gallium(III) arsenide, H interstitial, defect charge of +1
functional: GGA-PBEsol
remark: from a small supercell, whose images affect the defect strongly; rough, as an atom is too loosely held to be harmonic
on-site force constant of H along the softest direction: 0.4 eV/Å²
on-site force constant of H along the intermediate principal axis: 0.4 eV/Å²
on-site spring constant k_max of hydrogen in the direction of greatest stiffness: 14.8 eV/Å²

gas-phase dissociative ionization e⁻ + tmeda → (CH3)2NCHCH2N(CH3)2⁺ + H + 2 e⁻, parent molecule: tetramethylethylenediamine
functional: B2GP-PLYP-D3(BJ)//ωB97X-D3(BJ)
remark: this method's mean absolute error is over its lab check's limit
thermodynamic threshold (T = 0 K): 8.76 eV

aqueous oxidation of the Si-Si bond of Si(SiH3)(OH)2-SiH3 (a cluster model of silicon) by H2O2 with H3O⁺, 3 extra waters included explicitly, relative to the preassociated etchant at 1 M, multistep oxidation path
functional: r²SCAN-D4/SMD//B3LYP-D4
remark: this method missed its lab check
Gibbs free energy of the reactant complex relative to the separated reactants at 25 °C: 1.3 kJ mol⁻¹
free energy of the adduct intermediate relative to the isolated reactants at 25 °C: 48.4 kJ mol⁻¹
relative free energy ΔG of transition state 2 (3 H transfers accompanying Si–O formation and rupture of Si–Si and O–O) at 25 °C with the separated reactants taken as zero: 50.7 kJ mol⁻¹
G_rel of the product complex (25 °C, reference: infinitely separated reactants): -534.1 kJ mol⁻¹

H-terminated Si(100)-(2×1), one H per dimer atom, etch step (*Si)2(*SiH)SiF + HF(g) + HF(g) → (*Si)2SiF2 + *SiH2 + HF(g) (HF breaking the Si-Si dimer bond, with a second HF as the proton's relay), A = 1.18 nm² per surface cell
functional: RPBE//r²SCAN+rVV10
remark: not checked against measurements
E_coads of both molecules before reaction (negative if bound): -0.26 eV
reaction energy from the separated reactants to the separated products, at the best site found: -0.97 eV

amorphous InGaZnO4 with a low mass density of 5.53 g cm⁻³, In atom (bonded to 6 O; to 5 O without the defect; 3.83 Å from the defect) at interstitial H (charge -1; as H on metal; nearest metals Ga at 1.7 Å, Zn at 1.8 Å, Zn at 2.1 Å, Zn at 3.3 Å and Ga at 3.7 Å)
functional: r²SCAN
remark: not checked against measurements; a learned potential made the glass; usually not the lowest form at this charge; includes a lasting rearrangement of the glass; without the cell's charged background, about 0.2 eV higher per unit of positive charge; with the core hole its sign may differ
initial-state In 1s core-level shift (CLS) from the mean In binding energy in the defect-free film: -0.24 eV
ΔE_B(In 1s, initial state) with respect to the same site in the defect-free cell: -0.27 eV

elementary step CH2CCHC(CH2)O* + * → CH2C(O)CHCCH* + H* on Mo(110)
functional: RPBE//rev-vdW-DF2
barrier height from the adsorbed reactant to the transition state: 0.47 eV

monoclinic HZO (Pc), Al-vacancy pair (Al_Hf–V_O), polar orthorhombic phase, Hf and Zr in alternate (001) planes, charge +2, spin 1/2, on the O site with 2 Hf and 2 Zr at a mean 2.19 Å, about C1 symmetry, nucleus: O with 1 Al at 1.94 Å, 1 Zr at 2.36 Å and 1 Hf at 2.50 Å, with the most spin
functional: r²SCAN on HSE06 geometries
remark: in a test radical the isotropic part was over 25% off the all-electron value
¹⁷O A_iso: -87.5 MHz
¹⁷O dipolar hyperfine coupling T (A∥ = a_iso + 2T): -107 MHz

cubic aluminum (Fm-3m), pair of substitutional molybdenum (replacing aluminum) and interstitial hydrogen atoms, 108-atom host supercell
functional: PBEsol on rescaled r²SCAN geometries
remark: not checked against measurements; takes r2SCAN's k-mesh correction, which is too large for this functional; only an order of magnitude, with no vibrational entropy
log10 of the equilibrium association constant K = [XY]/([X][Y]) in dilute solution at 100 °C (pair and free-solute concentrations per host atom): 3.7
log10 of the equilibrium association constant K = [XY]/([X][Y]) in dilute solution at 400 °C (pair and free-solute concentrations per host atom): 2.4

amorphous phase of In-Ga-Zn-O with 1:2:1 cation stoichiometry, Ga atom (neighbours O at 1.83, 1.87 and 1.91 Å; H at 1.53 Å; nearest metal Ga at 3.13 Å; 1.53 Å from the defect) at an O vacancy holding one H (charge -1; as H on metal; the missing O was bonded to 1 In, 2 Ga and 1 Zn; nearest metals Ga at 1.6 Å, In at 1.8 Å, Ga at 2.1 Å, Zn at 2.6 Å and Zn at 3.6 Å)
functional: r²SCAN ΔSCF
remark: not checked against measurements; a learned potential made the glass; metals trap two of the electrons, and in HSE06 such forms are almost never as stable as charge +1; without the cell's charged background, about 0.2 eV higher per unit of positive charge
Ga 2p core-level binding energy shift relative to the Ga average in the defect-free film: -0.60 eV

amorphous phase of In-Ga-Zn-O with 4:2:3 cation stoichiometry, Zn atom (bonded to 4 O; 3.32 Å from the defect) at an O vacancy (charge 0; the missing O was bonded to 3 In and 1 Zn; nearest metals Zn at 1.8 Å, In at 2.1 Å, In at 2.6 Å, In at 2.7 Å and Ga at 3.1 Å)
functional: r²SCAN
remark: not checked against measurements; a learned potential made the glass; with the core hole its sign may differ
initial-state Zn 1s core-level shift (CLS) from the mean Zn binding energy in the defect-free film: 0.01 eV
ΔE_B(Zn 1s, initial state) with respect to the same site in the defect-free cell: 0.12 eV

single N-for-Ti substitution 3.8 Å under the mixed Si–Ti termination of Ti5Si3(0001), N moves off-site on relaxation
functional: r²SCAN+rVV10 on rescaled rev-vdW-DF2 geometries
remark: the same calculation in rev-vdW-DF2 missed its lab check on pure metals; the slab may have a lower magnetic state
reaction energy of N-for-Ti substitution by NH3 gas, with 3/2 H2(g) and solid Ti as by-products: 3.64 eV

V2GeC (P63/mmc), r2SCAN structure
functional: HSE06 + Boltzmann transport with a constant mean free path
remark: not checked against measurements
transverse orbital magnetoresistance ratio averaged over three axes for field times mean free path of 100 T nm: 0.67 %
transverse orbital magnetoresistance ratio averaged over three axes for field times mean free path of 1000 T nm: 37 %
orbital LMR at B × MFP = 100 T nm (mean of three axes): 0.15 %
orbital LMR at B × MFP = 1000 T nm (mean of three axes): 4.5 %

interfacial Ru in the Rh(111)/Ti-TiN(111) coincidence interface (Ti-terminated TiN), substitution at the most compressed Rh site, coverage one solute per 1.00 nm², 16 and 13 surface cells matched, relative rotation 13.9°, TiN strained -0.4% and -0.4%
functional: r²SCAN
remark: not checked against measurements; an idealized interface, with no sites tried inside the TiN
solute binding energy relative to a substitutional site in bulk Rh, negative if bound: 0.10 eV

second intermediate in the aqueous oxidation of the Si-Si bond of SiH2(OH)-Si(GeH3)3 (a cluster model of SiGe) by H2O2, 3 further explicit waters, etchant at 1 mol/L, multistep oxidation; at this point: adduct
functional: ωB97M-V/SMD//B3LYP-D4
Wiberg bond index of the Si–Si bond to the leaving group: 0.94
IAO charge on the central Si atom: 0.84 e
IAO charge on the leaving Si: -0.08 e

hexagonal Pd5Sr (P6/mmm), r2SCAN-optimized geometry
functional: r²SCAN+SOC
(ρ₀λ)_a, constant mean free path: 13.4 ×10⁻¹⁶ Ω m²
product of bulk resistivity and electron mean free path for current along c, with constant mean free path: 7.37 ×10⁻¹⁶ Ω m²
constant-mean-free-path ρλ (harmonic mean over the three principal axes): 10.5 ×10⁻¹⁶ Ω m²

gas-phase reaction e + SnBr2I → SnBr2 + I⁺ + 2e
functional: r²SCAN-D4//ωB97X-D3(BJ)
remark: not checked against measurements
thermodynamic threshold (T = 0 K): 11.41 eV

gallium(III) nitride, F-vacancy pair (F_N–V_Ga), overall spin moment 2 μB when the defect charge is +1, 1 μB when it is 0
functional: DD-r²SCAN
remark: the spin is unsure; such values missed their lab check
structural relaxation energy of the q = +1 state from the atomic positions of the q = 0 state: 0.57 eV
Huang-Rhys parameter for charge state +1, from the relaxed geometry of charge state 0: 14
ħω_eff, charge state q = +1, along the +1/0 configuration coordinate: 35 meV
structural relaxation energy of the q = 0 state from the atomic positions of the q = +1 state: 0.65 eV
Huang-Rhys parameter for charge state 0, from the relaxed geometry of charge state +1: 15
ħω_eff, charge state q = 0, along the +1/0 configuration coordinate: 38 meV

HF/β-Si3N4(0001) (adsorbed amount 2.7 nm⁻², surface groups before adsorption: 6.0 F/nm² and 6.0 NH/nm²), A = 1.50 nm² per surface cell
functional: HSE06//r²SCAN+rVV10
remark: a rebuilt layer, which a real surface needn't reach
change in vacuum level on surface modification, aligned to the potential in the slab interior: -0.03 eV

Kr–Cs pair (neutral atoms, isolated), in the lowest electronic state located
functional: scalar-relativistic r²SCAN
HOMO level at 3.5 Å separation: -2.20 eV
HOMO level at 3.75 Å separation: -2.22 eV

dissociative electron attachment to gas-phase PtO(OH) producing PtO⁻ and OH
functional: ωB97M-V//ωB97X-D3(BJ)
remark: not checked against measurements
thermodynamic threshold (T = 0 K): 1.26 eV

Al–Tc pair (neutral atoms, isolated), lowest state found, E(AB) − E(A) − E(B)
functional: scalar-relativistic CCSD(T)
remark: not checked against measurements
interaction energy ΔE_int at 0.6 Å: 607.1 eV
interaction energy ΔE_int at 0.7 Å: 371.2 eV
interaction energy ΔE_int at 0.8 Å: 237.7 eV
interaction energy ΔE_int at 0.9 Å: 153.5 eV
interaction energy ΔE_int at 1 Å: 98.50 eV
interaction energy ΔE_int at 1.1 Å: 62.88 eV

zinc blende GeSi, B interstitial, chemically ordered alloy, most stable configuration at every charge state
functional: DD-r²SCAN
remark: not checked against measurements
lowest eigenvalue of the elastic dipole tensor in charge state +1, with the Fermi level at the VBM (positive for lattice expansion): -1.3 eV
intermediate principal value of the force dipole tensor (elastic dipole, positive for dilation of the crystal) in the +1 charge state, E_F at the valence band top: 0.8 eV
largest principal elastic dipole component, q = +1, Fermi level referenced to and set at the VBM (positive sign for lattice dilation): 0.8 eV

dissociation of adsorbed C2H2 into 2 adsorbed CH on Ir(111) at a Zn precoverage of 15.5 nm⁻², lateral cell area: 1.03 nm²
functional: rev-vdW-DF2
remark: this method missed its lab check on clean surfaces' barriers; the saddle has no imaginary mode on a rigid slab
barrier height from the adsorbed reactant to the transition state: 2.21 eV
reverse activation barrier from the separately adsorbed products: 0.35 eV
saddle-point energy with respect to the gaseous reactant: 1.44 eV

atomic O adsorbed on fluorinated α-Al2O3(0001), with 15.3 bridging F per nm², coverage 0.73 per nm², reacted: OF (with F from the surface, on Al)
functional: RPBE-D3//r²SCAN+rVV10
remark: not checked against measurements; other products may be lower
adsorption energy of the reacted state relative to the gas-phase molecule (negative if exothermic): -0.33 eV